Computed values

When Hg3SSe2 (P3m1, #156) ([11-20] axis strained uniaxially by -0.8%) is calculated with r2SCAN meta-GGA, the minimum optical phonon frequency ω_min at the Γ point (imaginary modes negative) is 15.40 cm⁻¹.
When CsCaP (P4/nmm) (at 4 GPa) is calculated with WC, the calculated minimum direct band gap is 1.593 eV.